ωB97M-V/SMD//B3LYP-D4 with no outer waters gives the aqueous conversion of [Fe(NH3)(OH)(H2O)3]⁺ (trigonal bipyramidal, quintet) to [Fe(NH3)(OH)(H2O)2]⁺ (tetrahedral, quintet) (liquid water as the balancing species) (remark: not checked against measurements) a standard ΔG at 25 °C of 10.7 kJ/mol. r2SCAN ΔSCF gives a hydroxyl's O at interstitial H (charge +1) in amorphous In-Ga-Zn-O (In:Ga:Zn = 5:1:6) (remark: a learned potential made the glass; some sites include a lasting rearrangement of the glass) an O 1s ΔBE spread (1σ over 16 sites) of 0.35 eV. B2GP-PLYP-D3(BJ)//ωB97X-D3(BJ) gives the gas-phase dissociative electron attachment e⁻ + SnCl4(NHMe2) → SnCl4⁻ + HNMe2 (remark: not checked against measurements) a thermochemical reaction threshold ΔE(0 K) of -1.57 eV. r2SCAN + defect scattering theory gives C_i in pentamolybdenum trisilicide (space group I4/mcm) (remark: not checked against measurements) an orientationally averaged specific residual resistivity (dilute limit) of 32.4 μΩ cm per at.%, an a-axis residual resistivity per atomic percent in the dilute limit of 31.6 μΩ cm per at.% and a c-axis residual resistivity per atomic percent in the dilute limit of 34.1 μΩ cm per at.%. TASK on r2SCAN+rVV10 geometries predicts that 2H-MoSe2 (P63/mmc) with Nb on 4.17% of the Mo sites (6.7×10²⁰ cm⁻³) (bulk layered crystal, periodic array of neutral dopants, at the undoped r2SCAN+rVV10 lattice, no spin-orbit coupling) (remark: the same calculation in HSE06 missed its lab check) has a Drude optical mass parallel to c for the rigid valence bands of the undoped host with the same number of holes of 1.22 m_0 and an optical mass m*_opt normal to c (undoped host, rigid bands, same hole concentration) of 0.854 m_0. LAK on r2SCAN geometries predicts that an In atom (neighbours O at 2.08, 2.11, 2.16, 2.18 and 2.23 Å; nearest metal In at 3.30 Å; 2.34 Å from the defect) at an O vacancy (charge +1; the missing O was bonded to 4 In; nearest metals In at 2.2 Å, In at 2.3 Å, In at 2.4 Å, In at 2.5 Å and In at 3.2 Å) in amorphous In-Ga-Zn-O (In:Ga:Zn = 4:2:3) (remark: not checked against measurements; a learned potential made the glass; it may ionize in a larger cell; the isotropic part lacks core polarization; this form is never the stable one in HSE06) has a ¹¹⁵In hyperfine tensor average (Axx + Ayy + Azz)/3 of 386 MHz, a smallest-magnitude principal value of the ¹¹⁵In hyperfine tensor of 373 MHz, an A_mid(¹¹⁵In) (hyperfine principal value of intermediate magnitude) of 374 MHz and a largest-magnitude eigenvalue of the In-115 hyperfine matrix of 412 MHz. ωB97M-V//ωB97X-D3(BJ) gives the gas-phase dissociative electron attachment e⁻ + GaMe2(OiPr) → GaMe(OiPr)⁻ + CH3 (remark: not checked against measurements) a thermochemical reaction threshold ΔE(0 K) of 1.68 eV. HISS gives W on Hf's site in monoclinic HfO2 (space group P21/c) (net spin 2 μB at charge -2 and 1 μB at charge -3, in a metastable form at charge -2) (remark: one charge is never the lowest (negative U); the same atoms are lower as another defect; the carrier changes its orbital on the way; one vibration describes it poorly; such barriers missed their lab check, and real ones can be far lower) a classical barrier for electron capture at charge state -2 (configuration-coordinate diagram) of 0.62 eV.